orthorhombic Pt2GaSb (100) in Pmn21, 7.6 Å thick film; GGA-PBEsol; calculated E_gap 0.0 eV